Calculated properties

PBEsol run on Li₁₀N₃Br [P6̄m2] (remark: without LO-TO splitting) finished: ω_max(Γ) = 707 cm⁻¹
r2SCAN run on gallium aluminum nitride GaAlN₂ [R3m], -1% equibiaxial strain in (101̄0) finished: cell volume per atom = 10.8 Å3/atom